First-principles data

1. the reaction 1/2 [RuCl4]2(g) + 4 HI(g) → Ru(s) + 2 I2(g) + 4 HCl(g): RPBE//rev-vdW-DF2 (remark: this method missed its lab check, putting depositions too far uphill) electronic reaction energy -1.45 eV, reaction free energy with each gas at 1 bar (200 °C) -2.25 eV, reaction free energy with each gas at 1 bar (300 °C) -2.42 eV, reaction free energy with each gas at 1 bar (400 °C) -2.60 eV
2. amorphous oxide of In and Zn in the atomic ratio 1:3, Zn atom (bonded to 5 O at 1.96 to 2.32 Å), defect-free, quenched sample 4: LAK on r2SCAN geometries (remark: such values missed their lab check; a learned potential made the glass) quadrupole coupling C_Q of ⁶⁷Zn -23.5 MHz
3. amorphous phase of In-Ga-Zn-O with 1:3:2 cation stoichiometry, O atom (bonded to 1 In and 2 Ga at 1.83 to 2.19 Å), defect-free, quenched sample 4: r2SCAN with semicore states (remark: such values missed their lab check; a learned potential made the glass) quadrupole coupling C_Q of ¹⁷O 5.63 MHz
4. rhombohedral BaTiO3 [R3m, rhombohedral], C_Ba defect, with the pure elements as reservoirs: hybrid DFT (HSE06) (remark: not checked against measurements) formation energy with Fermi level in mid gap 5.77 eV, most stable charge with Fermi level in mid gap 2 e, formation energy with Fermi level at valence band top (charge +2) 1.48 eV, formation energy with Fermi level at valence band top (charge 0) 8.83 eV
5. isolated neutral Ar–W diatomic system, lowest electronic state found, relative to the separate atoms: scalar-relativistic CCSD(T) (remark: not checked against measurements) interaction energy (0.4 Å apart) 3563.3 eV, interaction energy (0.45 Å apart) 2502.5 eV, interaction energy (0.5 Å apart) 1793.7 eV, interaction energy (0.6 Å apart) 989.6 eV, interaction energy (0.7 Å apart) 586.8 eV, interaction energy (0.8 Å apart) 358.2 eV
6. SiH3(NEt2) adsorbed on Si(100)-(2×1), with one Cl on each dimer atom, coverage 0.85 per nm², intact: r2SCAN+rVV10 deformation energy of the surface 0.00 eV, deformation energy of the adsorbate 0.00 eV, interaction energy of the deformed adsorbate and surface -0.38 eV, nonlocal dispersion term of the adsorption energy -0.27 eV
7. amorphous InGaZnO4, O atom (bonded to 1 In and 3 Zn; 3.88 Å from the defect) at an O vacancy (charge +2; the missing O was bonded to 1 In, 1 Ga and 1 Zn; nearest metals In at 2.2 Å, Ga at 2.4 Å, Zn at 2.7 Å, Zn at 2.8 Å and In at 3.2 Å): LAK on r2SCAN geometries (remark: such values missed their lab check; a learned potential made the glass) quadrupole coupling C_Q of ¹⁷O -1.16 MHz
8. rutile TiO2 [P42/mnm], interstitial H next to interstitial H, charge +1, spin 1/2, about C1 symmetry, nucleus: O with 3 Ti at 1.89 to 2.04 Å and 1 H at 2.01 Å, 2.04 Å from the atom with the most spin: r2SCAN on HSE06 geometries (remark: this charge is never the stable one) quadrupole coupling eQVzz/h of ¹⁷O -1.14 MHz, net spin on the atom (in its Voronoi cell) 0.010 electrons
9. BO(ads) on CoSi(100) with Co/Si termination: RPBE//rev-vdW-DF2 (remark: the same calculation in rev-vdW-DF2 missed its lab check) formation energy (against BH3(g), H2O(g) and H2(g)) -1.24 eV
10. ferroelectric Pca2_1 Hf0.5Zr0.5O2(111) film sandwiched between Ru(0001) electrodes under short-circuit conditions, 6 cation planes thick, ordered alloy, at +2% biaxial strain, hcp Ru strained to fit the film, abrupt single-domain model, polarization counted from cubic fluorite: TASK on r2SCAN+rVV10 geometries (remark: not checked against measurements) out-of-plane electric field in the film (negative if it opposes the polarization) 1.3 MV/cm
11. alpha-quartz SiO2, (Zr_Si + V_O) complex, charge -1, spin 1/2, about C1 symmetry, nucleus: O with 2 Si at 1.61 to 1.62 Å, 3.55 Å from the atom with the most spin: hybrid DFT (HSE06) isotropic ¹⁷O hyperfine coupling a -10.7 MHz, axial ¹⁷O hyperfine coupling b (A∥ = a + 2b) -0.78 MHz, quadrupole coupling eQVzz/h of ¹⁷O -5.48 MHz, field-gradient asymmetry η 0.24, net spin on the atom (in its Voronoi cell) 0.024 electrons, net s spin on the atom (in its PAW sphere) 0.001 electrons
12. Cu [Fm-3m, cubic], isolated [111] nanowire with a diameter of 0.85 nm, made, 31 atoms per repeat, 300 K, current along the wire: RPBE on rescaled r2SCAN geometries (remark: not checked against measurements) ballistic conductance 7.11 G₀, ballistic conductance per cross-sectional area 0.912 ×10¹⁵ S/m², ratio to the bulk's ballistic conductance per area 0.857, ratio to the bulk's conductivity (at the same constant relaxation time) 0.487
13. gas-phase reaction SiMe3(OEt) + HF → SiMe3F + EtOH: ωB97M(2)//PBE0-D3(BJ) (remark: not checked against measurements; the barrier from the reactants' complex may be much higher) activation enthalpy at 298 K (one step, from separated reactants) 70.6 kJ/mol
14. gas-phase EI fragmentation TaS2 + e⁻ → [TaS]⁺ + S + 2e⁻: B2GP-PLYP-D3(BJ)//ωB97X-D3(BJ) (remark: not checked against measurements; a ground state's spin is unsure) thermochemical threshold energy at 0 K 12.86 eV
15. Cl-segregated Mo(110)/3C-SiC(111) coincidence interface, Si-terminated, one solute atom per 0.84 nm², matched at 6:5 surface cells, rotated by 19.5°, SiC strained by 2.3% and 0.2%: RPBE (remark: not checked against measurements; an idealized interface, with no sites tried inside the SiC) segregation energy from a substitutional site in bulk Mo (negative if bound) (most stable site) -2.25 eV
16. α-Al2O3 [R-3c], Sb on Al's site, charge -1, spin 1/2, about C3 symmetry, nucleus: Al with 6 O at 1.90 to 1.94 Å, 3.13 Å from the atom with the most spin: hybrid DFT (HSE06) quadrupole coupling eQVzz/h of ²⁷Al 1.90 MHz, field-gradient asymmetry η 0.00, net spin on the atom (in its Voronoi cell) 0.000 electrons, net s spin on the atom (in its PAW sphere) -0.001 electrons, net p spin on the atom (in its PAW sphere) -0.001 electrons, net d spin on the atom (in its PAW sphere) -0.001 electrons